Calculations on a Mn-on-Y substitution in C-type Y2O3 (q = +1, S = 3/2, 6-fold coordinated Y site with a mean O–Y distance of 2.28 Å, approximate S6 symmetry) with PBEsol on HSE06 geometries yield a total manganese spin population of 2.87 electrons, a total oxygen spin population of 0.10 electrons and a total yttrium spin population of 0.03 electrons.